Within r2SCAN meta-GGA, Ca₅Sn₃ (I4/mcm) is found to have a CIE 1976 lightness of 79, a CIE a* of -4, a colour coordinate b* of 3 and a metric chroma C*ab of 5. Sr₄Ag (Pm-3m) was studied in r2SCAN meta-GGA, where its CIE 1976 lightness equals 87, its CIE a* equals -1, its colour coordinate b* equals 13 and its metric chroma C*ab equals 13. Within r2SCAN+rVV10, ScPTe (Pmmn) is found to have a CIE 1976 lightness of 65, a CIE a* of 8, a colour coordinate b* of -9 and a metric chroma C*ab of 12. YMg₅Pd₂ (Immm) was studied in r2SCAN meta-GGA, where its CIE 1976 lightness equals 88, its CIE a* equals 1, its colour coordinate b* equals 5 and its metric chroma C*ab equals 5. MnNi₉Ge₂ (P4/mmm) was studied in r2SCAN meta-GGA, where its CIE 1976 lightness equals 84, its CIE a* equals -1, its colour coordinate b* equals 5 and its metric chroma C*ab equals 5. ThCu₄Au (F-43m) was studied in r2SCAN meta-GGA, where its CIE 1976 lightness equals 83, its CIE a* equals -5, its colour coordinate b* equals 5 and its metric chroma C*ab equals 7. Rh₃ZnGa₂ (P-3m1) was studied in r2SCAN meta-GGA, where its CIE 1976 lightness equals 75, its CIE a* equals -1, its colour coordinate b* equals 1 and its metric chroma C*ab equals 1. Within r2SCAN meta-GGA, BaAg₂Al₄ (Cmmm) is found to have a CIE 1976 lightness of 86, a CIE a* of 0.00, a colour coordinate b* of 0.00 and a metric chroma C*ab of 0.00. Within r2SCAN meta-GGA, Ba₂Au₆GeSi (C2/m) is found to have a CIE 1976 lightness of 79, a CIE a* of 2, a colour coordinate b* of 4 and a metric chroma C*ab of 4. Within r2SCAN meta-GGA, Mg₃CuGa₁₂ (P4/mmm) is found to have a CIE 1976 lightness of 95, a CIE a* of 2, a colour coordinate b* of 0.00 and a metric chroma C*ab of 2. Sr₂PdPtIn₄ (Amm2) was studied in r2SCAN meta-GGA, where its CIE 1976 lightness equals 77, its CIE a* equals 0.00, its colour coordinate b* equals -2 and its metric chroma C*ab equals 2. VRhIr2 (Amm2) was studied in r2SCAN meta-GGA, where its CIE 1976 lightness equals 86, its CIE a* equals 0.00, its colour coordinate b* equals -2 and its metric chroma C*ab equals 2.